{"compound": "Bi2Sb4STe8", "space_group": "Cm, monoclinic", "method": "HSEsol+SOC", "remark": "doubtful: the gap is so narrow that the bands may be crossed or inverted", "calculated lowest direct band-gap energy E_dir [eV]": 0.174}
{"compound": "intermetallic CoCuSn4", "system": "(11-20) film, roughly 9 Å in thickness, corresponding to a {110} face of the cubic parent", "method": "HSE06", "calculated band gap E_g [eV]": 0.00}
{"compound": "ZnCaSbH", "space_group": "R3m, rhombohedral", "system": "Sn_Sb defect, 1 out of 8", "method": "PBEsol", "remark": "doubtful", "cell spin magnetic moment [μ_B]": 0.380, "max. atomic spin moment m_s [μ_B]": 0.036}
{"compound": "ordered InP0.5As0.25Sb0.25", "space_group": "P-4m2, tetragonal", "method": "HSEsol", "calculated width of the largest electronic gap close to E_F [eV]": 0.575, "calculated energy gap between occupied and unoccupied states [eV]": 0.575}